Relaxed structures from a DFT study of an O vacancy near the interface of Al2O3 on In-terminated InP(001)

They can include metastable forms and reference structures, such as a clean host or a free molecule. Learned potentials proposed many of the starting structures, and made any amorphous part.

A periodic cell (Al58H2In56O97P48, charge +2), relaxed in r2SCAN:
261
Lattice="11.8136 0 0 0 11.8136 0 0.3338 0.4991 31.6408" pbc="T T T"
In 6.47 5.718 0.01
In 0.487 0.141 0.084
O 7.928 10.883 0.098
In 8.985 3.065 0.17
In 2.759 3.326 0.226
In 11.499 6.31 0.177
In 6.079 0.039 0.425
In 8.926 9.246 0.926
In 2.927 9.098 1.023
P 4.528 4.756 1.539
P 7.412 1.779 1.706
P 10.291 4.653 1.702
P 1.548 1.721 1.813
P 1.356 7.406 1.849
P 7.319 7.493 1.766
P 10.653 10.784 1.876
P 4.561 10.642 2.037
In 5.894 3.275 3.144
In 8.966 0.309 3.208
In 11.824 3.194 3.186
In 3.068 6.065 3.213
In 8.845 6.092 3.256
In 0.049 9.103 3.324
In 2.977 0.331 3.381
In 5.974 8.984 3.37
P 4.546 1.771 4.742
P 1.554 4.608 4.681
P 7.385 4.631 4.741
P 10.367 7.568 4.717
P 7.51 10.559 4.68
P 10.376 1.768 4.751
P 4.426 7.568 4.782
P 1.564 10.551 4.793
In 6.005 0.209 6.159
In 11.846 0.235 6.188
In 3.007 3.172 6.211
In 8.886 3.19 6.226
In 0.081 6.104 6.154
In 5.947 6.11 6.228
In 8.93 9.072 6.195
In 3.01 9.08 6.27
P 1.534 1.685 7.681
P 7.446 1.67 7.696
P 4.475 4.633 7.705
P 10.411 4.651 7.672
P 1.522 7.57 7.692
P 7.441 7.605 7.679
P 10.396 10.546 7.677
P 4.529 10.563 7.684
In 3.016 0.204 9.136
In 5.959 3.148 9.148
In 11.867 3.157 9.148
In 8.939 6.131 9.129
In 11.854 9.053 9.139
In 8.922 0.189 9.158
In 3.001 6.1 9.16
In 5.977 9.072 9.163
P 4.487 1.672 10.634
P 10.416 1.653 10.639
P 7.464 4.638 10.599
P 4.502 7.561 10.629
P 1.524 10.529 10.607
P 1.515 4.641 10.654
P 10.403 7.579 10.656
P 7.461 10.525 10.665
In 2.979 9.023 12.037
In 5.984 0.216 12.096
In 2.991 3.14 12.076
In 8.934 3.16 12.053
In 6.009 6.101 12.087
In 11.869 6.11 12.143
In 8.928 9.034 12.129
In 11.869 11.966 12.115
P 4.523 4.59 13.536
P 4.467 10.486 13.484
P 1.53 1.658 13.579
P 7.476 1.714 13.561
P 10.396 4.59 13.604
P 7.477 7.543 13.637
P 1.524 7.623 13.633
P 10.389 10.496 13.647
In 3.073 6.099 14.939
In 3.026 11.947 14.948
In 5.954 3.118 15.044
In 5.981 9.12 14.973
In 8.908 12.036 15.043
In 11.813 3.061 15.063
In 8.919 6.005 15.107
In 11.825 9.022 15.173
P 4.671 1.386 16.443
P 1.679 4.512 16.376
P 4.601 7.521 16.461
P 7.294 10.7 16.485
P 10.378 1.605 16.639
P 7.417 4.526 16.622
P 1.48 10.685 16.579
P 10.462 7.363 16.684
In 3.065 2.817 17.63
In 2.955 8.937 17.608
In 8.82 9.044 17.552
In 6.332 6.379 17.945
In 0.499 5.919 18.033
In 8.82 2.968 18.13
In 0.261 0.495 18.218
O 1.302 7.805 18.285
In 6.018 0.307 18.451
O 7.284 8.062 18.618
O 1.412 2.151 18.778
O 7.75 1.387 19.139
O 4.402 3.268 19.158
H 9.646 4.019 19.236
O 8.531 10.227 19.373
O 3.341 5.959 19.634
O 2.642 9.594 19.712
O 4.172 0.579 19.772
Al 1.052 8.681 19.759
O 5.54 10.184 19.801
O 0.623 4.848 19.927
Al 7.06 9.272 19.891
Al 4.564 4.792 19.977
O 6.024 5.817 19.965
O 11.191 9.067 20.094
O 11.488 11.674 20.139
Al 1.063 3.091 20.219
Al 9.888 10.842 20.326
Al 3.909 10.729 20.374
Al 4.317 2.198 20.71
Al 7.911 1.506 20.947
O 11.373 2.555 20.96
O 1.276 7.428 21.041
O 6.199 2.204 21.096
Al 2.977 6.721 21.115
O 2.529 2.961 21.218
O 9.491 0.596 21.308
O 7.102 8.275 21.396
Al 0.592 5.711 21.462
Al 6.096 6.762 21.508
O 4.701 4.026 21.586
O 8.483 3.172 21.667
Al 11.306 0.896 21.823
Al 10.814 8.777 21.78
O 9.412 9.872 21.758
O 4.415 7.068 22.047
Al 10.231 3.409 22.083
Al 6.619 3.727 22.11
O 3.135 10.647 22.075
O 7.263 11.981 22.095
O 2.199 5.56 22.244
O 4.242 1.209 22.315
O 10.925 5.114 22.282
O 6.802 5.504 22.543
O 1.184 0.916 22.559
Al 3.072 4.012 22.648
O 9.85 7.57 22.616
Al 8.309 8.683 22.733
O 0.341 9.35 22.735
Al 5.922 1.093 22.795
Al 2.097 9.465 22.887
Al 2.829 0.429 22.984
Al 8.88 11.538 23.012
O 10.766 11.581 23.278
O 10.928 2.398 23.393
O 6.429 2.707 23.55
Al 10.182 6.145 23.645
O 1.565 3.731 23.802
O 2.766 8.136 23.8
O 4.137 4.748 23.9
O 8.426 10.047 23.944
Al 0.965 2.073 23.968
Al 3.714 6.552 24.008
O 7.577 7.734 24.041
O 8.732 1.182 24.107
Al 7.12 6.062 24.236
Al 11.746 10.46 24.174
O 8.878 5.235 24.369
O 1.76 10.395 24.437
O 6.079 0.45 24.55
O 2.746 1.293 24.527
O 11.673 6.423 24.573
Al 7.235 1.775 24.801
O 5.253 6.907 24.801
Al 1.105 5.12 24.891
Al 10.197 1.656 25.067
O 11.985 1.351 25.363
Al 5.012 4.509 25.406
O 6.739 4.794 25.401
O 2.539 5.987 25.375
Al 2.342 8.948 25.367
Al 8.11 8.982 25.353
O 10.923 9.61 25.452
O 6.295 9.574 25.592
O 9.403 7.605 25.763
O 10.167 3.345 25.93
Al 8.471 4.161 25.863
Al 11.302 7.806 25.928
Al 6.018 11.257 26.031
Al 3.641 1.391 26.072
O 4.601 2.931 26.129
Al 5.364 8.165 26.067
O 7.766 2.537 26.233
O 9.649 0.479 26.443
O 3.684 8.697 26.422
O 0.984 4.287 26.458
O 1.167 8.32 26.458
O 4.495 11.786 26.708
O 8.524 9.731 26.945
Al 0.688 0.983 26.991
O 4.461 5.314 26.987
Al 10.18 10.557 26.958
Al 11.338 3.612 27.25
Al 2.582 5.073 27.162
O 11.053 6.521 27.198
O 6.527 7.438 27.231
O 2.331 1.444 27.292
Al 9.289 6.647 27.253
O 12.001 11.185 27.258
O 8.623 5.044 27.422
O 6.872 12.107 27.368
Al 8.369 1.294 27.571
Al 2.562 8.059 27.84
Al 4.788 3.622 27.904
O 11.465 2 28.012
O 1.886 6.401 28.126
Al 5.534 6.317 28.279
Al 7.609 8.85 28.297
O 3.047 3.778 28.357
O 10.768 9.431 28.434
Al 5.352 12.134 28.537
O 4.848 2.043 28.608
O 6.138 4.612 28.626
Al 12.041 6.126 28.577
O 4.122 7.501 28.596
O 6.029 9.673 28.616
O 8.558 2.665 28.745
O 8.81 7.474 28.672
O 11.624 4.427 28.83
Al 0.372 10.37 28.795
Al 3.027 1.904 28.942
Al 7.872 4.244 28.906
O 1.962 9.514 28.882
O 9.199 12.092 28.975
O 3.649 11.927 29.32
Al 10.617 1.237 29.413
Al 5.146 8.543 29.6
Al 9.981 8.4 29.7
O 11.442 7.122 29.811
O 8.433 9.537 29.787
O 6.141 7.101 29.917
O 11.754 11.723 29.902
Al 2.995 10.498 29.994
Al 8.044 11.216 29.998
O 6.439 12.017 30.003
O 1.696 2.148 30.124
Al 0.539 3.496 30.191
O 8.117 4.83 30.602
O 10.879 2.489 30.722
O 4.145 9.368 30.731
H 4.244 3.015 30.828
O 1.267 4.751 31.186
O 10.364 8.459 31.443
O 2.09 10.843 31.446

A periodic cell (Al58H2In56O97P48), relaxed in r2SCAN:
261
Lattice="11.8136 0 0 0 11.8136 0 0.3338 0.4991 31.6408" pbc="T T T"
In 6.494 5.684 0.021
In 0.511 0.122 0.084
O 7.891 10.833 0.104
In 9.016 3.039 0.166
In 2.77 3.298 0.223
In 11.529 6.283 0.183
In 6.075 0.046 0.405
In 8.938 9.221 0.896
In 2.952 9.097 1.032
P 4.517 4.766 1.535
P 7.406 1.788 1.691
P 10.291 4.656 1.704
P 1.535 1.73 1.824
P 7.314 7.498 1.76
P 1.359 7.422 1.852
P 10.636 10.794 1.854
P 4.559 10.675 2.036
In 5.892 3.296 3.132
In 8.96 0.33 3.193
In 11.826 3.222 3.192
In 3.07 6.091 3.214
In 8.849 6.119 3.25
In 0.045 9.135 3.308
In 2.977 0.363 3.382
In 5.982 9.02 3.357
P 4.529 1.824 4.738
P 10.347 1.817 4.735
P 1.534 4.665 4.684
P 7.365 4.679 4.722
P 10.347 7.625 4.705
P 7.49 10.614 4.676
P 4.408 7.63 4.765
P 1.54 10.601 4.776
In 5.991 0.278 6.163
In 11.832 0.303 6.168
In 2.994 3.237 6.21
In 8.868 3.256 6.215
In 5.933 6.177 6.207
In 11.876 6.18 6.156
In 8.917 9.14 6.19
In 2.991 9.15 6.258
P 1.497 1.768 7.66
P 7.413 1.767 7.687
P 4.447 4.727 7.681
P 10.368 4.745 7.654
P 1.48 7.679 7.681
P 7.403 7.691 7.652
P 10.369 10.643 7.652
P 4.483 10.657 7.669
In 2.976 0.307 9.14
In 8.912 0.303 9.143
In 5.932 3.263 9.146
In 11.837 3.26 9.127
In 2.974 6.211 9.134
In 8.896 6.234 9.125
In 5.936 9.166 9.142
In 11.822 9.183 9.146
P 4.427 1.813 10.609
P 10.369 1.8 10.622
P 1.472 4.769 10.598
P 7.406 4.773 10.6
P 4.449 7.681 10.603
P 10.341 7.718 10.621
P 7.423 10.643 10.595
P 1.466 10.677 10.623
In 5.964 0.351 12.023
In 2.92 9.137 12.035
In 11.827 0.349 12.147
In 2.953 3.317 12.067
In 8.9 3.316 12.065
In 5.938 6.239 12.108
In 11.83 6.253 12.087
In 8.85 9.169 12.112
P 4.461 10.626 13.382
P 7.383 1.876 13.502
P 1.465 1.922 13.589
P 4.438 4.764 13.57
P 10.324 4.826 13.566
P 1.462 7.723 13.589
P 7.394 7.695 13.627
P 10.302 10.667 13.574
In 3.076 0.357 14.797
In 8.81 0.383 14.978
In 2.954 6.231 15.03
In 5.882 9.263 14.973
In 5.894 3.273 15.053
In 11.793 3.442 15.097
In 11.68 9.111 15.08
In 8.911 6.259 15.16
P 1.482 10.802 16.177
P 4.624 1.539 16.428
P 10.247 1.916 16.442
P 7.212 10.856 16.441
P 4.483 7.703 16.5
P 7.39 4.669 16.603
P 1.561 4.828 16.648
P 10.456 7.566 16.715
In 8.713 9.157 17.483
In 0.197 0.638 17.645
In 2.968 2.931 17.614
In 2.854 9.227 17.578
In 6.218 6.457 17.935
In 8.756 3.077 18.16
O 1.134 8.299 18.407
In 6.022 0.344 18.459
O 7.202 8.111 18.575
O 1.423 1.964 18.73
In 1.066 6.239 18.779
O 11.33 11.085 19.003
O 7.785 1.401 19.117
O 4.247 3.373 19.18
H 9.562 4.04 19.344
O 8.483 10.186 19.334
Al 0.701 9.751 19.363
O 2.45 10.302 19.413
O 4.278 0.676 19.724
O 3.11 6.084 19.73
O 5.512 10.197 19.831
O 5.85 5.851 19.931
Al 7.038 9.249 19.946
O 0.716 4.487 20.005
Al 4.378 4.866 20.047
Al 1.105 2.789 20.249
Al 9.918 10.605 20.308
Al 3.886 10.859 20.351
O 11.261 9.368 20.525
Al 4.316 2.194 20.75
O 11.993 6.878 20.811
Al 7.995 1.389 20.917
O 6.199 2.13 21.088
O 11.421 2.339 21.053
O 9.731 0.424 21.202
O 2.554 2.814 21.284
Al 2.942 6.983 21.266
O 7.074 8.145 21.391
Al 0.498 5.34 21.519
Al 6.119 6.642 21.533
O 4.675 3.968 21.584
O 8.514 3.003 21.666
Al 11.228 8.157 21.747
O 9.115 9.848 21.736
O 3.149 10.544 22.01
Al 10.22 3.236 22.106
Al 6.631 3.6 22.108
O 7.357 11.949 22.074
Al 11.269 0.882 22.203
O 2.137 5.576 22.24
O 4.484 6.765 22.174
O 4.24 1.008 22.346
O 10.861 4.857 22.425
O 6.877 5.356 22.517
Al 2.293 9.024 22.5
Al 3.057 3.998 22.636
O 1.213 0.81 22.668
O 9.866 7.45 22.651
Al 8.364 8.568 22.714
Al 5.936 0.977 22.761
O 0.501 8.931 22.917
Al 8.916 11.271 22.966
Al 2.822 11.95 23.128
O 10.829 11.332 23.302
O 10.885 2.218 23.435
O 6.481 2.576 23.541
Al 10.177 6.023 23.683
O 1.552 3.672 23.786
O 4.133 4.637 23.921
O 2.986 8.107 23.89
Al 3.785 6.473 23.992
O 7.57 7.603 24.03
O 8.466 9.897 24.017
O 8.81 0.958 24.113
Al 1.158 1.973 24.073
Al 11.888 10.21 24.106
Al 7.166 5.921 24.234
O 8.882 5.119 24.419
O 1.883 10.456 24.382
O 6.127 12.134 24.539
O 2.815 1.253 24.576
O 11.686 6.313 24.594
Al 7.321 1.617 24.742
Al 1.141 5.053 24.895
O 5.288 6.72 24.903
Al 10.223 1.541 25.116
Al 2.45 9.01 25.302
O 12.031 1.357 25.422
Al 5.013 4.522 25.438
O 6.757 4.675 25.429
O 2.587 5.879 25.407
Al 8.128 8.839 25.361
O 11.006 9.508 25.464
O 6.321 9.472 25.621
O 9.436 7.502 25.748
Al 8.477 4.053 25.889
Al 11.382 7.726 25.891
O 10.181 3.252 25.964
Al 6.06 11.165 26.035
Al 3.699 1.366 26.111
Al 5.382 8.07 26.082
O 7.816 2.396 26.19
O 4.605 2.926 26.178
O 1.268 8.279 26.383
O 3.742 8.7 26.448
O 1.011 4.215 26.47
O 9.704 12.202 26.504
O 4.551 11.752 26.73
Al 10.238 10.444 26.913
Al 0.73 0.917 27.022
O 8.569 9.622 26.951
O 4.48 5.28 27.06
Al 2.601 5.026 27.169
O 11.104 6.496 27.21
O 2.37 1.393 27.322
Al 11.373 3.532 27.25
Al 9.336 6.582 27.252
O 6.549 7.384 27.28
O 12.052 11.118 27.268
O 8.65 4.982 27.431
O 6.912 12.011 27.393
Al 8.393 1.216 27.583
Al 2.591 8.027 27.783
Al 4.803 3.591 27.933
O 11.51 1.939 28.056
O 1.913 6.366 28.127
Al 5.54 6.273 28.316
Al 7.641 8.777 28.303
O 3.057 3.736 28.402
O 10.802 9.372 28.446
Al 5.372 12.091 28.525
O 4.872 2.004 28.632
Al 12.077 6.078 28.584
O 4.136 7.474 28.612
O 8.543 2.619 28.733
O 6.156 4.571 28.675
O 8.848 7.402 28.683
O 6.085 9.631 28.667
O 11.644 4.377 28.827
Al 0.397 10.316 28.804
Al 7.89 4.206 28.912
O 1.984 9.463 28.891
Al 3.054 1.861 28.96
O 9.196 12.064 29.037
O 3.671 11.883 29.331
Al 10.637 1.171 29.431
Al 5.162 8.508 29.613
Al 10.012 8.344 29.701
O 11.46 7.057 29.827
O 8.47 9.476 29.806
O 11.777 11.668 29.919
O 6.143 7.059 29.95
Al 3.01 10.453 29.993
Al 8.026 11.15 29.995
O 6.436 11.982 30.007
O 1.729 2.106 30.158
Al 0.561 3.451 30.182
O 8.147 4.801 30.611
O 10.901 2.445 30.733
O 4.165 9.338 30.751
H 4.292 2.956 30.891
O 1.28 4.713 31.183
O 10.403 8.428 31.449
O 2.111 10.822 31.449

A periodic cell (Al58H2In56O97P48, charge +2), relaxed in r2SCAN:
261
Lattice="11.8136 0 0 0 11.8136 0 0.3338 0.4991 31.6408" pbc="T T T"
In 0.474 0.096 0.035
In 8.974 3.072 0.114
O 7.902 10.865 0.145
In 11.387 6.502 0.213
In 2.81 3.239 0.283
In 6.047 0.079 0.419
In 2.89 9.112 1.007
In 8.898 9.271 1.04
P 4.512 4.78 1.508
P 10.293 4.683 1.628
P 7.408 1.814 1.67
P 1.5 1.685 1.819
P 7.28 7.494 1.753
P 1.322 7.443 1.865
P 10.653 10.83 1.862
P 4.521 10.664 1.997
In 5.9 3.318 3.128
In 8.963 0.375 3.205
In 11.826 3.236 3.164
In 3.053 6.085 3.207
In 8.84 6.1 3.237
In 0.056 9.163 3.349
In 2.967 0.355 3.392
In 5.949 9.032 3.362
P 4.545 1.818 4.716
P 10.369 1.835 4.736
P 1.54 4.651 4.673
P 7.379 4.67 4.727
P 10.346 7.616 4.688
P 7.503 10.61 4.652
P 4.407 7.612 4.761
P 1.561 10.6 4.81
In 6.013 0.276 6.162
In 11.849 0.31 6.192
In 3.018 3.229 6.21
In 8.889 3.253 6.237
In 0.077 6.176 6.157
In 5.951 6.173 6.219
In 8.929 9.133 6.193
In 3.014 9.134 6.286
P 7.448 1.743 7.695
P 1.541 1.755 7.673
P 4.482 4.703 7.689
P 10.408 4.729 7.665
P 1.512 7.649 7.695
P 7.438 7.672 7.662
P 4.529 10.638 7.673
P 10.401 10.619 7.66
In 11.883 3.244 9.146
In 8.942 6.216 9.143
In 3.03 0.291 9.154
In 8.948 0.276 9.163
In 5.974 3.239 9.164
In 3.02 6.189 9.157
In 5.985 9.152 9.161
In 11.868 9.161 9.167
P 4.494 1.775 10.641
P 10.433 1.755 10.635
P 1.532 4.735 10.625
P 7.471 4.731 10.617
P 4.519 7.649 10.623
P 10.397 7.686 10.647
P 1.546 10.638 10.639
P 7.474 10.613 10.632
In 6.022 0.313 12.079
In 3.022 3.283 12.09
In 8.963 3.261 12.082
In 6.025 6.212 12.124
In 11.893 6.218 12.113
In 3.016 9.116 12.068
In 8.916 9.139 12.143
In 11.904 0.303 12.156
P 4.556 10.574 13.476
P 7.484 1.81 13.56
P 1.555 1.861 13.614
P 4.529 4.728 13.583
P 10.402 4.757 13.588
P 1.546 7.693 13.606
P 10.397 10.618 13.603
P 7.482 7.651 13.673
In 3.128 0.292 14.865
In 8.929 0.319 15.039
In 3.072 6.226 15.024
In 5.985 3.238 15.06
In 11.863 3.352 15.104
In 11.774 9.063 15.108
In 6.021 9.227 15.067
In 9.01 6.201 15.178
P 1.516 10.766 16.285
P 4.746 1.482 16.45
P 10.372 1.845 16.532
P 7.459 4.648 16.634
P 1.698 4.741 16.604
P 4.526 7.709 16.566
P 7.516 10.662 16.557
P 10.642 7.416 16.728
In 3.072 2.861 17.619
In 2.894 9.224 17.703
In 0.275 0.555 17.829
In 9.03 8.969 17.826
In 6.266 6.436 17.942
In 8.866 3.093 18.155
In 6.261 12.093 18.36
In 1.181 6.222 18.61
O 1.255 8.29 18.636
O 7.309 8.049 18.659
O 1.533 1.95 18.81
O 7.986 1.354 19.123
O 4.168 3.597 19.207
H 9.611 4.032 19.407
O 11.45 11.177 19.405
O 2.523 10.321 19.495
O 8.355 10.283 19.536
O 4.548 0.833 19.699
Al 0.674 9.674 19.663
O 10.715 8.896 19.813
O 5.457 10.172 19.778
O 5.735 5.986 19.948
O 2.949 6.362 19.934
Al 6.954 9.247 19.921
O 0.767 4.5 20.053
Al 4.205 5.101 20.139
Al 1.125 2.762 20.3
Al 9.918 10.571 20.305
Al 3.962 11.038 20.256
Al 4.697 2.439 20.621
Al 8.082 1.438 20.901
O 6.482 2.571 20.892
O 11.465 2.223 21.083
O 0.563 7.122 21.221
O 7.079 8.22 21.421
O 9.747 12.147 21.412
Al 0.513 5.411 21.512
Al 6.081 6.714 21.527
Al 11.019 8.39 21.501
O 0.564 9.699 21.518
O 2.393 2.516 21.588
O 4.388 4.062 21.565
Al 2.565 7.062 21.573
O 8.726 2.983 21.764
O 9.582 9.723 21.878
O 3.203 11.044 21.946
O 7.366 12.015 22.023
Al 10.407 3.192 22.137
O 4.549 1.413 22.212
Al 7.068 3.643 22.166
O 4.397 6.811 22.151
Al 11.289 0.753 22.297
O 2.111 5.454 22.31
O 10.902 4.858 22.382
O 6.851 5.391 22.504
Al 2.92 0.916 22.587
O 9.902 7.407 22.576
Al 1.911 9.982 22.597
Al 2.986 3.897 22.695
Al 8.421 8.551 22.686
O 1.162 0.641 22.796
Al 6.056 0.983 22.872
O 2.504 8.317 22.893
Al 9.02 11.293 23.056
O 10.995 2.2 23.5
O 6.641 2.608 23.537
Al 10.16 5.988 23.602
O 10.819 11.413 23.703
Al 3.96 6.267 23.799
O 1.485 3.696 23.896
O 8.329 9.911 23.942
O 4.051 4.503 24.05
O 7.587 7.582 23.965
Al 1.084 1.983 24.091
O 8.793 0.992 24.164
Al 7.133 5.929 24.245
O 1.475 10.01 24.331
O 2.876 1.405 24.407
O 8.856 5.095 24.372
O 11.566 6.329 24.623
O 6.131 12.188 24.573
O 2.446 6.482 24.726
Al 7.337 1.651 24.837
Al 1.186 5.223 24.816
O 5.328 6.703 24.78
Al 2.161 8.334 24.836
Al 11.845 10.734 25.044
Al 10.237 1.491 25.128
Al 7.963 8.812 25.291
O 12.07 1.207 25.443
Al 5.018 4.381 25.497
O 6.742 4.674 25.45
O 6.165 9.448 25.487
O 10.711 9.511 25.637
O 9.258 7.486 25.812
O 10.251 3.27 25.937
Al 8.513 4.067 25.886
Al 11.148 7.71 25.919
Al 3.7 1.312 26.022
Al 5.229 8.056 25.972
O 3.514 8.512 26.024
Al 6.003 11.125 26.01
O 4.704 2.806 26.243
O 7.861 2.43 26.257
O 1.062 8.142 26.269
O 1.174 4.379 26.44
O 9.676 12.159 26.555
O 4.487 11.685 26.675
O 8.249 9.606 26.913
O 0.479 11.041 26.913
O 4.26 5.238 26.953
Al 9.819 10.379 26.975
Al 0.791 0.927 27.094
Al 11.463 3.617 27.191
O 10.963 6.456 27.246
O 6.429 7.393 27.185
O 2.416 1.454 27.287
Al 9.198 6.574 27.308
O 8.599 4.95 27.45
O 6.872 11.992 27.356
Al 2.55 4.899 27.539
Al 2.468 8.038 27.536
Al 8.308 1.234 27.652
O 11.507 1.987 27.968
Al 4.827 3.416 27.992
O 1.838 6.392 28.129
Al 5.421 6.273 28.2
O 4.049 7.531 28.339
Al 7.416 8.766 28.296
O 10.638 9.484 28.37
Al 0.361 10.283 28.519
Al 5.342 11.883 28.543
O 3.139 3.647 28.598
O 6.066 4.581 28.563
Al 11.99 6.137 28.615
O 5.84 9.695 28.56
O 4.887 1.846 28.69
O 8.698 7.44 28.695
O 1.891 9.399 28.714
O 8.396 2.606 28.81
O 11.764 4.383 28.794
Al 7.796 4.212 28.915
Al 3.087 1.711 29.021
O 9.183 12.08 29.05
O 3.595 11.744 29.29
Al 10.663 1.181 29.359
Al 4.965 8.502 29.496
O 11.876 11.684 29.582
Al 9.86 8.435 29.679
O 8.295 9.519 29.719
O 5.986 7.082 29.828
O 11.33 7.137 29.816
Al 2.832 10.348 29.931
O 6.407 11.903 30.028
O 1.698 1.999 30.119
Al 8.027 11.192 30.062
Al 0.606 3.415 30.196
O 8.054 4.849 30.574
O 10.902 2.43 30.664
O 3.96 9.211 30.68
H 4.296 2.728 31.03
O 1.375 4.635 31.157
O 10.298 8.591 31.395
O 1.959 10.731 31.386
In 6.743 6.263 31.601
